First-principles data

According to r²SCAN+rVV10, the reaction O-H* + Ru(acac)3 → O-Ru(acac)2* + Hacac (Ru(acac)3 = tris(acetylacetonato)ruthenium) at a full inhibitor layer of acetic acid (bound by AcOH + OH* → C2H3O2* + H2O; 3.4 per nm²) on amorphous SiO₂ surface with an OH density of 4.1 nm⁻² (1.45 nm² surface unit cell) (remark: an unconfirmed saddle; one patch of a glass that a learned potential made; the slab has a lower form) has a shorter of the two reacting H-O distances at the TS of 1.17 Å, a longer of the two H-O distances involved in the reaction at the transition state of 1.23 Å, a shortest reacting Ru–O distance at the TS (of 3) of 2.04 Å and a longest reacting Ru–O distance at the TS (of 3) of 3.24 Å.